First-principles data

Formula  Space group  System  Method  Remark  Result
tetragonal K2TiWO6  #123  -  GGA-PBE  doubtful: it includes the strain energy of another functional's geometry  energy of formation -2.4 eV/atom
orthorhombic Cu4PdNiSn2  #25  -  GGA-PBEsol  -  lattice constant a 4.314 Å; lattice constant b 5.395 Å; lattice constant c 4.778 Å; density 9.807 g/cm³; mean distance to the nearest neighbour 2.610 Å; shortest distance from Pd to its first shell of neighbours 2.676 Å
Sr3V2O5F2  I4/mmm  -  PBE+U  -  net moment 0.0 μB/atom
trigonal GeSi3C3Sn  #156  biaxial ε_∥ = -1.2%, (11-20) plane  DFT-LDA  -  density of states within about 0.2 eV of the Fermi level 0.136 states/eV per atom; energy relative to the unstrained cell 4.243 meV/atom; mean in-plane stress, positive in tension -4.075 GPa
NbAg  Cmmm  on the lattice of MoAg  optB88-vdW  doubtful  mean Fermi velocity 5.632 10⁵ m/s
Co2PtNi  Pmmm  -  SevenNet-0 (machine-learned potential)  -  shear modulus (Hill average) 77.86 GPa; Young's modulus (Hill average) 211.4 GPa; Poisson's ratio (Hill average) 0.357; longitudinal speed of sound in a polycrystal 5.256 km/s; transverse speed of sound in a polycrystal 2.475 km/s; elastic Debye temperature 360.9 K
skutterudite iridium triphosphide  -  -  HSEsol  -  calculated band gap 0.7 eV
Pb3Sc2O5F2  I4/mmm  -  SevenNet-l3i5 (machine-learned potential)  without LO-TO splitting  top optical phonon 633 cm-1
monoclinic CdIn2Se2Te2  #5  ε_[100] = -3%, uniaxial  DFT-LDA  -  mean electron mass 0.07 m_e
SnSc2Te4  -  two-dimensional (2D) nanosheet  GGA-PBEsol  -  calculated smallest direct gap 0.900 eV
Mg3ZnSe4  Pm-3m  -  SevenNet-0 (machine-learned potential)  without LO-TO splitting  top optical phonon 204 cm-1
trigonal MgZnO2  #156  biaxial ε_∥ = +1.5%, (0001) plane  GGA-PBE  -  energy relative to the unstrained cell 3.304 meV/atom; mean in-plane stress, positive in tension 2.810 GPa